(31-41) twin-matrix interface in HCP hafnium by LAK + Landauer transport (remark: the same calculation in r2SCAN missed its lab check) -> specific resistance 3.91 fΩ m², mean electron reflection probability 66.5 %, Landauer conductance per area 0.1702 ×10¹⁵ S/m²
(50-51) twin GB in MoP (WC prototype) by LAK + Landauer transport (remark: the same calculation in r2SCAN missed its lab check on pure metals' clean boundaries; a lower structure may exist) -> specific resistance 2.48 fΩ m², mean electron reflection probability 59.4 %, Landauer conductance per area 0.2393 ×10¹⁵ S/m²
the (32-51) twin boundary in hcp Zr by PBEsol + Landauer transport (remark: the same calculation in r2SCAN missed its lab check) -> specific resistance 2.11 fΩ m², mean electron reflection probability 52.3 %, Landauer conductance per area 0.2475 ×10¹⁵ S/m²